Simulation summary

MgMnMo₂O₈ in No. 3, (1,1) superlattice; DFT (r2SCAN); average distance between Mg and its 6 nearest neighbours 2.099 Å; average distance between Mn and its 6 nearest neighbours 2.117 Å
TiAuGeSi in P4/nmm; revTPSS; volume per atom 16 Å3/atom
SrCaMg₂Cu₄ in No. 123, (1,1) superlattice; PET-OMat-S (machine-learned potential); E_f 0.0 eV per atom
CaRhGeN in P4/nmm; HISS; density of states N(E) averaged over approximately E_F ± 0.4 eV 0.164 states/eV per atom
BaEuZn₄Si₃Ge in No. 38, (1,1) superlattice; hybrid DFT (HSE06); volume per atom 20 Å3/atom
Pb2CdSe3 in Immm; hybrid DFT (HSE06); volume per atom 27 Å3/atom
NbMoS₄ in No. 160, (2,2) superlattice; r2SCAN+rVV10; volume per atom 19 Å3/atom
YGaSiGe in No. 123, (2,2) superlattice; DFT (r2SCAN); density of states N(E) averaged over approximately E_F ± 0.4 eV 0.391 states/eV per atom
Zn2HfSnO6 in R3, 1 + 1 superlattice; DFT (r2SCAN); volume per atom 11 Å3/atom
TaTiCo₆ in No. 129, (2,2) superlattice; DFT (PBEsol); E_f -0.2 eV per atom
K₂ZrTiO₆ in No. 10, (2,2) superlattice; MACE-MPA-0 (machine-learned potential); E_f -2.5 eV per atom
YSiGe in P6/mmm, 3 + 3 superlattice; hybrid DFT (HSE06); theoretical E_gap 0.0 eV